Simulation summary

HfO₂:Ti (Pca2₁, Ti on 12.5% of cation sites), (111) epitaxial film, biaxial strain of -2%, alloy modelled by one Hf₂₈Ti₄O₆₄ SQS, spatially uniform switching by oxygen transit through the metal planes, via Pbcm; r2SCAN+rVV10 (remark: not checked against measurements); polarization reversal barrier 117.6 meV per formula unit; total energy change on polarization reversal with the dopant configuration frozen -3.9 meV per formula unit; half the switched polarization along c 66.6 μC/cm2; spontaneous polarisation normal to the film surface, P_s,⊥ 39.7 μC/cm2